DFT results

We ran r²SCAN+rVV10 on Sr2HgAsP (Cmc21) and found that its electric field gradient Vzz at Hg is -15.1 ×10²¹ V/m², its ηQ(Hg) is 0.93, its absolute value of the nuclear quadrupole coupling constant of mercury is 141 MHz and its highest NQR transition frequency for Hg is 80.1 MHz.
When cubic Y3Al5O12(110) with an orthorhombic Rh2S3(001) overlayer is calculated with r²SCAN+rVV10, the W_sep is 0.95 J/m^2 and the interface dipole potential step ΔV is 0.12 eV.
We ran r²SCAN with HSE06 band edges on Ti on Sc's site in ScF3 (Pm-3m) (in the growth that favours it most) and found that its E_f(q = 0, EF = E_VBM) is 0.09 eV.
When IrSn2 on InGaAs2(001) is calculated with r²SCAN with HSE06 band edges (remark: this method failed its lab check), the n-type SBH is 0.09 eV and the p-type SBH is 0.43 eV.
We ran DFT (r2SCAN) on 193Ir Mössbauer spectroscopy of IrPdZn5 (P4/mmm) and found that its nuclear quadrupole splitting of Ir is 0.08 mm/s, its electric field gradient Vzz at Ir is 0.53 ×10²¹ V/m² and its ηQ(Ir) is 0.00.
When Gd_Na in sodium thioarsenite (P213) (Wyckoff position 4a at (0.82, 0.82, 0.82), chemical potentials most favourable to the defect) is calculated with r²SCAN with HSE06 band edges (remark: further charges may be stable), the formation energy with the Fermi level at midgap is 2.15 eV.
We ran r²SCAN with HSE06 band edges on Ti_i in anatase titania (I41/amd) (remark: further charges may be stable) and found that its Ec − ε(4+/3+) is 0.28 eV.
When a LaIr5/4H-SiC(000-1) Schottky contact is calculated with r²SCAN with HSE06 band edges (remark: this method failed its lab check), the n-type SBH is 0.99 eV.
We ran r²SCAN + spin-orbit coupling on CoFe2Se4 (Cm) and found that its MAE per unit volume is 0.21 MJ/m³ and its magnetocrystalline anisotropy energy is 0.056 meV per magnetic atom.
When Se_As in GeSi2As3 (C2/m) (4i position, fractional coordinates 0.04, 0, 0.33) is calculated with hybrid DFT (HSE06), the ε(+/0) − Ev is 1.14 eV, the Ec − ε(+/0) is 0.12 eV, the ε(0/−) − Ev is 1.16 eV and the Ec − ε(0/−) is 0.09 eV.
When URuSi (Pnma) is calculated with DFT (r2SCAN), the net spin moment is 0.00 μB per atom.
We ran DFT (r2SCAN) on amorphous Sc0.9Ta0.1O1.6 in contact with GaN (remark: a learned potential made the glass) and found that its dielectric film density is 4.354 g/cc and its insulator's high-frequency relative permittivity ε∞ is 4.284.
We ran r²SCAN0 on Ti2AlC MAX phase and found that its formation energy per atom is -0.83 eV per atom.
When TaMn2Pd9 (P4/mmm) is calculated with r²SCAN + spin-orbit coupling, the mL(Mn) with spins along the c direction is 0.018 μB and the mL(Mn) with spins along the a direction is 0.017 μB.
When interstitial W in Ag6W3O8(TeO3)4 (C2/c) (in equilibrium with the phases into which the crystal would decompose) is calculated with r²SCAN with HSE06 band edges, the E_f(q = +6, EF = E_VBM) is -3.91 eV, the E_f(q = +5, EF = E_VBM) is -1.73 eV, the E_f(q = +4, EF = E_VBM) is 0.47 eV, the E_f(q = +3, EF = E_VBM) is 2.72 eV, the E_f(q = +1, EF = E_VBM) is 5.84 eV and the E_f(q = 0, EF = E_VBM) is 8.09 eV.
When KCrVCl6 (P-31c) is calculated with r²SCAN + spin-orbit coupling, the MAE per unit volume is -0.016 MJ/m³ and the magnetocrystalline anisotropy energy is -0.012 meV per magnetic atom.